Calculated properties

Calculations on a-Si0.71Y0.29OxNy (N/(N+O) = 0.39) with r2SCAN with HSE06's shift (remark: a learned potential made the glass) yield a computed Tauc gap of 4.772 eV and a refractive index at 633 nm of 1.860.
Calculations on a-HfO2-Y2O3-TiO2-ZrO2 (16.3 mol% Y2O3, 16.3 mol% TiO2 and 9.3 mol% ZrO2, balance HfO2) with r2SCAN with HSE06's shift (remark: a learned potential made the glass) yield a computed Tauc gap of 4.469 eV and a refractive index at 633 nm of 2.123.
Calculations on a-As14Ge21S38Sb27 with r2SCAN with HSE06's shift (remark: a learned potential made the glass; this method failed a lab check: Tauc gap, between like materials) yield a computed Tauc gap of 0.831 eV.
Calculations on a-Ge37Se25Te38 with r2SCAN with HSE06's shift (remark: a learned potential made the glass; this method failed a lab check: Tauc gap, between like materials) yield a computed Tauc gap of 0.786 eV.
With r2SCAN with HSE06's shift, we obtain for a-Si0.54B0.21Al0.16Y0.09OxNy (N/(N+O) = 0.47) (remark: a learned potential made the glass) a computed Tauc gap of 4.735 eV and a refractive index at 633 nm of 1.812.
With r2SCAN with HSE06's shift, we obtain for a-Ge22Sb20Se25Te33 (remark: a learned potential made the glass; this method failed a lab check: Tauc gap, between like materials) a computed Tauc gap of 0.897 eV.
Calculations on a-Ge40Sb26Se20Te14 with r2SCAN with HSE06's shift (remark: a learned potential made the glass; this method failed a lab check: Tauc gap, between like materials) yield a computed Tauc gap of 0.440 eV.
Calculations on a-Si0.9Ge0.1O2 with r2SCAN with HSE06's shift (remark: a learned potential made the glass) yield a computed Tauc gap of 6.733 eV and a refractive index at 633 nm of 1.463.
Calculations on amorphous Si63Al16B14Zr7 oxide with r2SCAN with HSE06's shift (remark: a learned potential made the glass) yield a computed Tauc gap of 6.170 eV and a refractive index at 633 nm of 1.517.
Calculations on amorphous Si84Ge16 oxide with r2SCAN with HSE06's shift (remark: a learned potential made the glass) yield a computed Tauc gap of 6.264 eV and a refractive index at 633 nm of 1.501.
Calculations on a-Ga2O3-ZrO2 (43.8 mol% ZrO2, balance Ga2O3) with r2SCAN with HSE06's shift (remark: a learned potential made the glass) yield a computed Tauc gap of 4.438 eV and a refractive index at 633 nm of 1.972.
With r2SCAN with HSE06's shift, we obtain for a-Ge27S10Se27Te36 (remark: a learned potential made the glass; this method failed a lab check: Tauc gap, between like materials) a computed Tauc gap of 0.899 eV.
With r2SCAN with HSE06's shift, we obtain for a-La2O3-HfO2-Ta2O5 (26.7 mol% La2O3 and 21.5 mol% Ta2O5, balance HfO2) (remark: a learned potential made the glass) a computed Tauc gap of 5.243 eV and a refractive index at 633 nm of 2.055.
Calculations on a-Ge28S23Se49 with r2SCAN with HSE06's shift (remark: a learned potential made the glass; this method failed a lab check: Tauc gap, between like materials) yield a computed Tauc gap of 1.828 eV.
Calculations on a-Ge23Se39Te38 with r2SCAN with HSE06's shift (remark: a learned potential made the glass; this method failed a lab check: Tauc gap, between like materials) yield a computed Tauc gap of 1.024 eV.
Calculations on a-Ge40Sb17Se12Te31 with r2SCAN with HSE06's shift (remark: a learned potential made the glass; this method failed a lab check: Tauc gap, between like materials) yield a computed Tauc gap of 0.426 eV.
With r2SCAN with HSE06's shift, we obtain for a-SiO2-Al2O3-TiO2 (18.3 mol% TiO2 and 14.3 mol% Al2O3, balance SiO2) (remark: a learned potential made the glass) a computed Tauc gap of 4.760 eV and a refractive index at 633 nm of 1.651.
With r2SCAN with HSE06's shift, we obtain for a-ZrO2-HfO2-TiO2-La2O3 (22 mol% HfO2, 15.7 mol% TiO2 and 4.7 mol% La2O3, balance ZrO2) (remark: a learned potential made the glass) a computed Tauc gap of 4.511 eV and a refractive index at 633 nm of 2.181.
With r2SCAN with HSE06's shift, we obtain for a-Ti0.51Zr0.49O2 (remark: a learned potential made the glass) a computed Tauc gap of 4.138 eV and a refractive index at 633 nm of 2.315.
With r2SCAN with HSE06's shift, we obtain for a-Ge25Sb9Se26Te40 (remark: a learned potential made the glass; this method failed a lab check: Tauc gap, between like materials) a computed Tauc gap of 0.924 eV.
With r2SCAN with HSE06's shift, we obtain for a-Al2O3-P2O5-SiO2 (28 mol% P2O5 and 13.1 mol% SiO2, balance Al2O3) (remark: a learned potential made the glass) a computed Tauc gap of 6.591 eV and a refractive index at 633 nm of 1.588.
Calculations on amorphous Si53Ca47 oxide with r2SCAN with HSE06's shift (remark: a learned potential made the glass) yield a computed Tauc gap of 6.402 eV and a refractive index at 633 nm of 1.632.
Calculations on a-ZrO2-BaO-TiO2 (19 mol% BaO and 16 mol% TiO2, balance ZrO2) with r2SCAN with HSE06's shift (remark: a learned potential made the glass) yield a computed Tauc gap of 4.768 eV and a refractive index at 633 nm of 2.117.
Calculations on a-Ge10Sb17Te73 with r2SCAN with HSE06's shift (remark: a learned potential made the glass; this method failed a lab check: Tauc gap, between like materials) yield a computed Tauc gap of 0.561 eV.